compound & symmetry & case & functional & result \\
\hline
Sc3RhNi2 & P4/mmm & - & PET-OMat-S (machine-learned potential) & modulus of rigidity (Hill average) 46.92 GPa; aggregate Young's modulus Y (VRH) 123.7 GPa; c11 179.9 GPa; c12 78.99 GPa; c13 85.76 GPa; c33 160.8 GPa \\
In2CuLa & - & thin film exposing the (001) face, thickness t ≈ 11 Å (ordered-cell indices), Cd substitution at the outermost In sites & HLE17 & mean density of states in a window of roughly ±0.2 eV centred on EF 1.313 states/eV per atom \\
Ni3PtCo4 & R3m, No. 160 & (11-20) slab, 3.8 Å thick layer & DFT (PBEsol) & specific surface energy 2.6 J m-2 \\
GaIn3ScN5 & R3m, No. 160 & (11-20) slab, 6.9 Å thick layer & rMS-RPBEl & calculated energy gap 1.0 eV \\